| crystal | system | functional | remark | ionization energy of occupied level 7, counted from the highest, degenerate levels grouped [eV] |
|---|---|---|---|---|
| gaseous ZrHCl3 | name: trichlorohydridozirconium | G0W0@ωB97X-D3(BJ)//ωB97X-D3(BJ) | not checked against measurements | 38.8 |